DFT results

Σ19 grain boundary in iridium with boundary plane (116) by PET-MAD (a learned potential, grain ang: 20, relaxed ang: 14) -> grain boundary energy per unit area 1.49 J m⁻², grain boundary expansion 0.256 Å
a Σ5(210) grain boundary in Rh by PET-MAD (a learned potential) -> grain boundary energy per unit area 1.37 J m⁻², grain boundary expansion 0.352 Å
Σ5 (100) twist grain boundary in Mo (structure 2) by LDA (Quantum ESPRESSO, on a learned potential's structure) -> grain boundary energy per unit area 2.58 J m⁻²
Ru (20-23) grain boundary by PET-MAD (a learned potential) -> grain boundary energy per unit area 1.53 J m⁻², grain boundary expansion 0.203 Å
Cu Σ13(320) grain boundary by r²SCAN -> grain boundary energy per unit area 0.849 J m⁻², grain boundary expansion 0.282 Å, area-specific resistance 0.1208 fΩ m²
Σ5(210) GB in Co by PET-MAD (a learned potential) -> grain boundary energy per unit area 1.50 J m⁻², grain boundary expansion 0.275 Å